{"compound": "Nb3C2O2(0001) surface", "space_group": "P-3m1, #164", "method": "r²SCAN", "workfunction [eV]": 6.84}
{"compound": "Ti5NbC4(11-2) surface", "space_group": "C2/m, #12", "method": "r²SCAN", "workfunction [eV]": 3.83}
{"compound": "Ba2Cu5Si2(001) surface", "space_group": "Cmcm, #63", "method": "r²SCAN", "workfunction [eV]": 1.95}
{"compound": "Ba2BiGaO6(311) surface", "space_group": "Fm-3m, #225", "method": "r²SCAN+rVV10", "workfunction [eV]": 4.17}